Calculated properties

crystal	symmetry	system	functional	remark	result
intermetallic MgZrCo2	Fm-3m, No. 225	(110) slab, 4.3 Å thin film	DFT-LDA	-	N(E) within ~0.2 eV of EF 1.010 states/eV per atom
potassium chromium sulfide (KCrS2)	R3m, No. 160	Pb atom occupying a Cr lattice site (PbCr), 1/7 substitution	r2SCAN meta-GGA	-	calculated largest Eg near the Fermi energy 0.746 eV; calculated HOMO-LUMO gap 0.746 eV
Zr8C5N3	R-3m, No. 166	-	DFT-LDA	doubtful: it includes the strain energy of another functional's geometry	formation energy per atom -1.5 eV per atom
Mo2STe3	Pmm2	neutral S-on-Mo antisite (site 1 of 4), 24-atom cell	rev-vdW-DF2	-	calculated HOMO-LUMO gap 0.000 eV
rubidium sodium bromide (Rb2Na3Br5)	C2/m, No. 12	(010) slab, 4.5 Å thin film	DFT (PBEsol)	-	γ_surf 0.2 J m⁻²
Sn3Ge3Se5Te	P1, No. 1	neutral Sn antisite on the Ge site (SnGe) (next to 6 Se), relative to the pure elements, supercell of 36 atoms	PET-OMat-S (machine-learned potential)	-	defect formation energy -0.4 eV
intermetallic TiAgCuAl	P4mm, No. 99	neutral Al antisite on the Ag site (AlAg), relative to the pure elements, supercell of 32 atoms	MACE-MPA-0 (machine-learned potential)	-	defect formation energy -0.6 eV
CaPtSiGe2	I4mm, No. 107	-	PET-MAD-S 1.6 (machine-learned potential)	-	cell volume per atom 19 Å³/atom
YNi4GaAl2	R-3m	(11-20) surface, 8.0 Å film	HISS	-	work function Φ 4.3 eV
intermetallic Rh2CuAl8	C2/m, No. 12	-	PET-MAD-S 1.6 (machine-learned potential)	without LO-TO splitting	maximum zone-center phonon frequency (no LO-TO splitting) 506 cm^-1
tantalum sulfide (TaS2)	R-3m, No. 166	Pt atom occupying a Ta lattice site (PtTa), 1/8 substitution	r2SCAN meta-GGA	doubtful: it includes the strain energy of another functional's geometry	ΔE_sub 3.1 eV
YScCSe	P63mc	(11-20) surface, 7.2 Å film	r2SCAN meta-GGA	-	γ_surf 1.3 J m⁻²
manganese tungsten boride (MnWB4)	P21/m, No. 11	-	r2SCAN meta-GGA	-	calculated density 8.860 g/cc; mean nearest-neighbour distance 1.891 angstrom; a-axis length 5.154 angstrom; b-axis lattice constant 2.968 angstrom; c-axis lattice parameter 7.135 angstrom; β angle of the conventional unit cell 104.4 degrees
Al3B2As5	I-4m2, No. 119	neutral missing B atom (VB), relative to the pure elements, supercell of 50 atoms	PET-OMat-S+D3(BJ) (machine-learned potential)	-	defect formation energy 1.2 eV
Al2BP2As	I-4m2, No. 119	(100) slab, 9.1 Å thin film	r2SCAN meta-GGA	-	VBM depth below vacuum 5.1 eV
Zr4C3O	Cmmm, No. 65	-	r2SCAN meta-GGA	-	cell volume per atom 13 Å³/atom
intermetallic FePd9Ag2	P4/mmm, No. 123	In atom occupying an Ag lattice site (InAg), 1/4 substitution	DFT (PBEsol)	-	N(E) within ~0.4 eV of EF 0.935 states/eV per atom; spin polarization near the Fermi level -16.87 %; net magnetic moment of the simulation cell (spin only) 8.867 Bohr magnetons; maximum local spin moment 3.297 Bohr magnetons
B5N4P	I-4	(100) surface, 12.1 Å film	r2SCAN meta-GGA	-	VBM depth below vacuum 5.4 eV
La2IrPd	Amm2	(010) surface, 7.9 Å film	mBEEF	-	work function Φ 2.7 eV
intermetallic BaCaLa2Rh	P2/m, No. 10	Sr atom occupying a Ca lattice site (SrCa), 1/6 substitution	HSE06 hybrid DFT	-	N(E) within ~0.4 eV of EF 0.786 states/eV per atom
intermetallic WRh2Co	Ama2, No. 40	(010) slab, 9.2 Å thin film	HSE06 hybrid DFT	-	calculated energy band gap 0.0 eV
intermetallic Zr3Co2PdAl3	P-62m, No. 189	(10-10) slab, 18.0 Å thin film	r2SCAN+rVV10	-	γ_surf 2.5 J m⁻²
intermetallic YbHg3	P63/mmc, No. 194	(10-10) slab, 11.2 Å thin film	HSE06 hybrid DFT	4f levels left out	calculated energy band gap 0.0 eV
Hf4FePt	P4/mcc	-	BLYP	doubtful: it includes the strain energy of another functional's geometry	formation energy per atom -0.5 eV per atom